Benchmark for LuCo3 (R-3m)

Lattice constant a
- calculated, DFT (LDA): 4.745 Å
- calculated, r2SCAN+D3: 4.938 Å
- calculated, DFT-PBEsol: 4.842 Å
- calculated, AM05: 4.844 Å
- calculated, LAK: 5.13 Å
- calculated, PBE0: 5.122 Å
- calculated, rVV10: 4.945 Å
- calculated, DFT (r2SCAN): 4.978 Å
- calculated, DFT-PBE: 4.931 Å
- calculated, hybrid DFT (HSE06): 5.136 Å
- calculated, HSE06+D3: 5.06 Å
- calculated, optB88-vdW: 4.901 Å
- calculated, r2SCANh: 5.049 Å
- calculated, r2SCAN+rVV10: 4.944 Å
- lab: 4.955 Å (PuNi3 type, X-ray diffraction)

Lattice constant c
- calculated, r2SCANh: 23.49 Å
- calculated, HSE06+D3: 23.44 Å
- calculated, hybrid DFT (HSE06): 23.69 Å
- calculated, vdW-DF2: 24.58 Å
- calculated, optB88-vdW: 24.02 Å
- calculated, RPBE: 24.25 Å
- calculated, DFT-PBE: 24.05 Å
- calculated, r2SCAN0: 23.97 Å
- calculated, DFT (LDA): 23.27 Å
- calculated, DFT (r2SCAN): 23.59 Å
- calculated, PBE0: 23.8 Å
- calculated, BEEF-vdW: 24.16 Å
- calculated, DFT-PBEsol: 23.74 Å
- calculated, r2SCAN+D4: 23.55 Å
- lab: 24.101 Å (PuNi3 type, X-ray diffraction)